Simulation summary

* bixbyite In2O3 [Ia-3], Ti on In's site next to interstitial O, charge +2, spin 1/2, on the In site with 6 O at a mean 2.19 Å, about C1 symmetry, nucleus: In with 6 O at 2.13 to 2.24 Å, 4.94 Å from the atom with the most spin: PBEsol on HSE06 geometries (remark: the isotropic part lacks core polarization) ¹¹⁵In isotropic hyperfine constant -11.1 MHz, ¹¹⁵In dipolar hyperfine coupling T (A∥ = A_iso + 2T) 0.82 MHz